Calculated properties

* Ti3Mo2Rh (space group P4/mmm, no. 123): MS2 calculated band gap 0.00 eV
* VB3 (space group C2/m, no. 12), (001) facet, 11.0 Å film: mBEEF calculated band gap 0.00 eV
* Nb3B2 (space group P4/mbm), (101) surface, 4.3 Å film: HSE06 calculated band gap 0.00 eV [experiment: bulk Nb3B2 (P4/mbm): band gap = 0 eV (metallic, no gap)]
* YCoSn (space group Pnma), (100) surface, 14.4 Å film: r2SCAN+rVV10 calculated band gap 0.00 eV
* TiVAs (space group P4/nmm, no. 129), (100) facet, 7.1 Å film: r2SCAN+D3(BJ)+SOC calculated band gap 0.00 eV
* K4H4SeS3 (space group P1, no. 1): HSE06 calculated band gap 3.92 eV
* SrMg2P2O8 (space group P-3, no. 147), (10-11) facet, 11.8 Å film: HSE12s calculated band gap 6.29 eV
* CoNi2Zn (space group R-3m, no. 166), (10-10) facet, 5.1 Å film: HSE06 calculated band gap 0.00 eV
* Co3PtNi2 (space group I41/amd, no. 141), (001) facet, 10.5 Å film: SOGGA calculated band gap 0.00 eV
* Ca2Pd (space group P-62m, no. 189), (10-10) facet, 20.5 Å film: HSE06 calculated band gap 0.00 eV
* V8Mo4Cr (space group C2/m, no. 12), (110) facet, 7.6 Å film: HSE03 calculated band gap 0.00 eV
* Ca2MgIn6 (space group P-3m1, no. 164), (10-10) facet, 11.1 Å film: HSE12s calculated band gap 0.00 eV
* Fe2Pd8Al (space group C2/m, no. 12), (100) facet, 6.6 Å film: r2SCAN calculated band gap 0.00 eV
* NH4At (space group P-43m, no. 215): HISS calculated band gap 3.61 eV
* Nb4Au (space group C2/m, no. 12), (001) facet, 5.4 Å film: r2SCAN+rVV10 calculated band gap 0.00 eV
* BaIrSbO6 (space group P312, no. 149), (11-20) facet, 10.6 Å film: HISS calculated band gap 2.34 eV